Formula  Space group  Case  Theory  Remark  Result
α-Al2O3  R-3c  Hf on Al's site next to interstitial H, net spin 0 μB at charge 0 and 1 μB at charge -1  HSE  -  charge-state transition level (0/-1) referenced to the VBM 7.54 eV; charge-state transition level (0/-1) under the CBM 0.58 eV
4H-silicon carbide  No. 186  vacancy–chlorine defect pair (V_Si–Cl_C), hexagonal C site plus cubic (k) Si site, M(q = +1) = 2 μ_B, M(q = 0) = 1 μ_B  HSE  the spin is unsure  charge-state transition level (+1/0) referenced to the VBM 1.49 eV; charge-state transition level (+1/0) under the CBM 1.65 eV
rhombohedral perovskite lanthanum aluminate  -  tungsten in an interstitial position  r2SCAN with HSE06 band edges  a lower state may be missing; spin-orbit coupling matters here, and is left out; less sure for a partly filled d or f shell; r2SCAN misplaces the host's 4f levels; an unsure finite-size correction; the host's gap may be too narrow; the guest may have taken a host atom's site  charge-state transition level (+6/+5) referenced to the VBM 2.15 eV; charge-state transition level (+6/+5) under the CBM 3.17 eV; charge-state transition level (+5/+2) referenced to the VBM 2.76 eV; charge-state transition level (+5/+2) under the CBM 2.56 eV
MgZnO2  No. 26  platinum replacing magnesium, chemically ordered alloy  r2SCAN with HSE06 band edges  spin-orbit coupling matters here, and is left out; less sure for a partly filled d or f shell; a charge may not be stable; an unsure finite-size correction; the host's gap may be too narrow  charge-state transition level (+3/+2) referenced to the VBM 0.08 eV; charge-state transition level (+3/+2) under the CBM 3.79 eV
luzonite Ga3AlAs4  No. 215  tungsten replacing gallium, chemically ordered alloy  G₀W₀@r2SCAN + r2SCAN relaxation energies  spin-orbit coupling matters here, and is left out; less sure for a partly filled d or f shell; not converged with the cell's size; not checked against measurements  charge-state transition level (0/-1) referenced to the VBM 1.65 eV
silicon carbodiimide nitride  No. 41  chromium replacing carbon  r2SCAN with HSE06 band edges  less sure for a partly filled d or f shell; the host's gap may be too narrow; this method missed its lab check  charge-state transition level (-1/-2) referenced to the VBM 4.20 eV; charge-state transition level (-1/-2) under the CBM 1.58 eV
c-boron nitride  -  hydrogen in an interstitial position, spin magnetic moments of 1 and 0 μB in charge states 0 and -1, respectively, metastable in charge state -1  DD-r2SCAN  -  charge-state transition level (0/-1) referenced to the VBM 5.69 eV; charge-state transition level (0/-1) under the CBM 0.99 eV
added Ti atom in a-HfO2  -  cell average, taking the minimum-energy configuration from each cell  PBEsol on r2SCAN geometries  not checked against measurements; a learned potential made the glass; this method may prefer other sites  charge-state transition level (+4/+3) referenced to the VBM 2.63 eV
wurtzite beryllium oxide  -  iron in an interstitial position  r2SCAN with HSE06 band edges  a lower state may be missing; less sure for a partly filled d or f shell; the host's gap may be too narrow; the guest may have taken a host atom's site  charge-state transition level (+2/+1) referenced to the VBM 4.29 eV; charge-state transition level (+2/+1) under the CBM 5.27 eV
ZrSiO4  I41/amd  interstitial Ti  r2SCAN with HSE06 band edges  a lower state may be missing; less sure for a partly filled d or f shell; the carriers may be the host's own; a charge may not be stable; the host's gap may be too narrow  charge-state transition level (0/-1) referenced to the VBM 5.90 eV; charge-state transition level (0/-1) under the CBM 0.55 eV; charge-state transition level (-1/-2) referenced to the VBM 6.13 eV; charge-state transition level (-1/-2) under the CBM 0.32 eV
HfSiO4  I41/amd  Ag on Si's site  DD-RSH-CAM  less sure for a partly filled d or f shell  charge-state transition level (+1/-1) referenced to the VBM 2.90 eV; charge-state transition level (+1/-1) under the CBM 5.99 eV; charge-state transition level (-1/-2) referenced to the VBM 3.69 eV; charge-state transition level (-1/-2) under the CBM 5.21 eV; charge-state transition level (-2/-3) referenced to the VBM 5.29 eV; charge-state transition level (-2/-3) under the CBM 3.60 eV
2% biaxially tensile-strained free-standing ML 2H-WSe2 containing one Ti_W defect  -  -  r2SCAN+rVV10 + spin-orbit coupling  such values missed their lab check  charge-state transition level (0/-1) referenced to the VBM 0.48 eV; charge-state transition level (0/-1) under the CBM 0.68 eV; position of the 0/-1 defect transition level relative to E_vac -4.69 eV; charge-state transition level (-1/-2) referenced to the VBM 1.30 eV; charge-state transition level (-1/-2) under the CBM -0.13 eV; position of the -1/-2 defect transition level relative to E_vac -3.87 eV
quartz-type germanium dioxide  -  silver in an interstitial position  HSE  a lower state may be missing; a less sure level; may be too deep; less sure for a partly filled d or f shell; the host's gap may be too narrow; this method missed its lab check  charge-state transition level (+1/0) referenced to the VBM 5.46 eV; charge-state transition level (+1/0) under the CBM 0.13 eV
tetragonal PbTiO3  P4mm  Re on Ti's site  r2SCAN with HSE06 band edges  spin-orbit coupling matters here, and is left out; less sure for a partly filled d or f shell; the host's gap is unsure  charge-state transition level (+3/+2) referenced to the VBM 1.22 eV; charge-state transition level (+3/+2) under the CBM 1.83 eV; charge-state transition level (+2/+1) referenced to the VBM 1.58 eV; charge-state transition level (+2/+1) under the CBM 1.47 eV; charge-state transition level (+1/0) referenced to the VBM 1.82 eV; charge-state transition level (+1/0) under the CBM 1.23 eV
zinc-blende ZnS  -  nitrogen replacing sulfur, M_tot = 0 μ_B at q = +1, M_tot = 1 μ_B at q = 0  HSE  it has rearranged away from the named sites  charge-state transition level (+1/0) referenced to the VBM 0.12 eV; charge-state transition level (+1/0) under the CBM 3.26 eV
substitutional Pt on the P site in freestanding single-layer black phosphorus  -  -  r2SCAN+rVV10 + spin-orbit coupling  the same atoms are lower as another defect; such values missed their lab check  charge-state transition level (+1/0) referenced to the VBM -0.24 eV; charge-state transition level (+1/0) under the CBM 1.27 eV; position of the +1/0 defect transition level relative to E_vac -5.43 eV; charge-state transition level (0/-1) referenced to the VBM 0.68 eV; charge-state transition level (0/-1) under the CBM 0.35 eV; position of the 0/-1 defect transition level relative to E_vac -4.51 eV